[PET-OMat-S (machine-learned potential)] ZnRu2La2 [Immm]: lowest optical-branch frequency at the BZ center (negative for an imaginary mode) = 22.37 cm-1